Ba2PdMoTe4 (P63/m)
functional: r2SCAN
ρ: 5.82 g/cm^3
decomposition energy (negative if stable): 179 meV atom⁻¹
cohesive energy (E_coh): 3.91 eV per atom
electronic DOS g(E_F): 0.30 per eV per atom